CaLa<sub>5</sub>Pt<sub>6</sub> (Immm, no. 71) was studied in r2SCAN meta-GGA, where its EFG V<sub>zz</sub> (Ca) equals 0.55 ×10²¹ V/m², its asymmetry parameter η of the Ca EFG tensor equals 0.80, its absolute value of the nuclear quadrupole coupling constant of calcium equals 0.545 MHz and its maximum calcium nuclear quadrupole resonance (NQR) frequency equals 0.109 MHz.

C14H14Cu2I2N4 (C2/c) was studied in r2SCAN+rVV10, where its electron effective mass equals 6.50 m_0.

WNiPt (Imm2, no. 44) was studied in r2SCAN meta-GGA, where its enthalpy of formation equals -0.21 eV atom⁻¹.

Within r2SCAN+rVV10, In<sub>2</sub>BiSb (P-4m2, no. 115) is found to have an elastic tensor component C<sub>11</sub> of 72.4 GPa, an elastic tensor component C<sub>12</sub> of 19.7 GPa, an elastic tensor component C<sub>13</sub> of 33.4 GPa, an elastic tensor component C<sub>33</sub> of 59.2 GPa, an elastic tensor component C<sub>44</sub> of 25.7 GPa and an elastic tensor component C<sub>66</sub> of 12.5 GPa.

K<sub>2</sub>ReH<sub>9</sub> (P-62m, no. 189) was studied in r2SCAN meta-GGA, where its shortest Re–H distance equals 1.67 Å and its shortest K–H distance equals 2.67 Å.

Within r2SCAN with spin–orbit coupling, WMo2Se6 (P-6m2) is found to have a spin-orbit-induced spin splitting in the valence band of 0.00 meV and a CB spin splitting of 22 meV.

Within r2SCAN meta-GGA, NaPbIF<sub>2</sub> (Cmcm, no. 63) is found to have a c-axis electron effective mass of 0.51 m_0, an electron effective mass along a of 0.77 m_0 and an electron effective mass along the b axis of 1.6 m_0.

Rb3YTa2O8 (P-3m1) was studied in r2SCAN shifted to the HSE06 gap, where its ordinary refractive index at 589 nm equals 1.75 and its refractive index along the c axis at 589 nm equals 1.81.

Ca2LaYSe4 (P2/m) was studied in r2SCAN+rVV10, where its resistivity–mean free path product along the worst axis equals 27.7 ×10⁻¹⁶ Ω m².

Within r2SCAN meta-GGA, Sr2Pt4In3 (Cmce) is found to have a total DOS at the Fermi energy calculated with SOC of 0.40 per eV per atom.

The 119Sn Mössbauer resonance in SrSn<sub>2</sub>Te<sub>4</sub> (Cmcm, no. 63) was studied in r2SCAN+rVV10, where its isomeric shift of Sn referred to CaSnO<sub>3</sub> or SnO<sub>2</sub> equals 3.14 mm/s, its nuclear quadrupole splitting of Sn equals 1.05 mm/s, its EFG V<sub>zz</sub> (Sn) equals -12.6 ×10²¹ V/m² and its asymmetry parameter η of the Sn EFG tensor equals 0.03.

Within r2SCAN meta-GGA, Cs<sub>2</sub>MnFe(CN)<sub>6</sub> (Fm-3m, no. 225) is found to have a C 2p orbital occupancy per atom of 2.5, a DOS-weighted average of E − E<sub>VBM</sub> over occupied C 2p states of -4.78 eV, a N 2p orbital occupancy per atom of 3.8 and a DOS-weighted average of E − E<sub>VBM</sub> over occupied N 2p states of -4.58 eV.

RbYTe<sub>2</sub> (P6<sub>3</sub>/mmc, no. 194) was studied in HSE06 hybrid DFT, where its theoretical smallest direct gap equals 2.91 eV, its theoretical E<sub>g</sub> (with SOC) equals 1.72 eV and its theoretical lowest direct energy gap with spin–orbit effects equals 2.63 eV.

VAsTe (Immm, no. 71) was studied in HSE06 hybrid DFT, where its theoretical band gap E<sub>g</sub> equals 0.00 eV.

Within r2SCAN+rVV10, ordered Mg<sub>0.75</sub>Cd<sub>0.25</sub>Cl<sub>2</sub> (R-3m, no. 166) is found to have an EFG V<sub>zz</sub> (Mg) of 0.31 ×10²¹ V/m², an asymmetry parameter η of the Mg EFG tensor of 0.58, an absolute value of the nuclear quadrupole coupling constant of magnesium of 1.49 MHz, a maximum magnesium nuclear quadrupole resonance (NQR) frequency of 0.421 MHz, an EFG V<sub>zz</sub> (Cd) of 2.35 ×10²¹ V/m² and an asymmetry parameter η of the Cd EFG tensor of 0.00.

Within r2SCAN meta-GGA, SrCu<sub>2</sub>Ga<sub>5</sub> (Immm, no. 71) is found to have a resistivity–mean free path product along the worst axis of 18.2 ×10⁻¹⁶ Ω m².